[RPBE ΔSCF on r2SCAN+rVV10 geometries] bare TiN(100), surface Ti atom (bonded to 5 N, and to O of the adsorbate; level with the adsorbate-free surface's top heavy atom; one of 2 alike) beside reacted tBuCOOH (split into C5H9O2 (on Ti) and H (on Ti)), coverage 0.86 per nm² (remark: its lab check passed, but had no case like this; other products may be lower): Ti 2p3/2 CLS relative to the substrate component = 0.35 eV
[RPBE ΔSCF on r2SCAN+rVV10 geometries] pristine (001) facet of C54-type TiSi2, surface Ti atom (bonded to 8 Si, and to C of the adsorbate; 0.1 Å below the adsorbate-free surface's top heavy atom) beside reacted GaMe3 (split into C2H6Ga (on Si and Ti) and CH3 (on Si and Ti)), areal coverage of 0.64 per square nanometer (remark: its lab check passed, but had no case like this; the thin slab distorts; the surface is metastable, as it has a lower form; other products may be lower): Ti 2p3/2 CLS relative to the substrate component = 0.30 eV